Be2Ge2AsP3 [C2, no. 5], carriers: holes | HSE06 | mh* in the lightest direction (HSE06) 0.24 m_e | largest eigenvalue of the HSE06 hole effective mass tensor 0.86 m_e | assured hole DOS mass mdh calculated with the HSE06 hybrid functional 0.44 m_e | valence-band Nv*K* at the HSE06 level 1.2 | assured Nv*K* for holes (HSE06) 1.2 | minimum vertical separation between the two highest valence bands near the VBM (HSE06) 0.03 eV